Computed values

tetragonal Ba₂LaCu₂TaO₈ [P4/mmm] by r²SCAN (remark: has imaginary modes) => most imaginary phonon frequency -95 cm-1, highest phonon frequency 928 cm-1